[GGA-PBEsol] isolated Cu adatom on a pseudomorphic Ru monolayer on Mo(110) (remark: not checked against measurements; probably depends on the cell's size; the added element's arrangement is assumed): ΔE_hop, second easiest direction = 0.592 eV
[RPBE] one adsorbed Co atom on a (110)-oriented Cu substrate compressed by 3% along both in-plane directions (remark: not checked against measurements): ΔE_hop, second easiest direction = 1.210 eV, exchange diffusion barrier with a surface atom = 0.188 eV